Compound; Case; Method; Remark; Nitrogen 1s ionisation energy referred to the adsorbate-free surface's vacuum level after calibration against a single measured line [eV]
(101) surface of α-cristobalite SiO2 with a single-silanol density of 4.9 nm⁻²; "N atom (in C4H12NSi; bonded to H, C and Si; accepting an H bond from O, donating an H bond to O) of the adsorbed product of the step O-H* + SiH2(NHtBu)2 → O-SiH2(NHtBu)* + tBuNH2, areal coverage of 0.61 per square nanometer"; PBEsol ΔSCF on r2SCAN+rVV10 geometries; "its lab check passed, but had no case like this; the product may have lower forms"; 404.14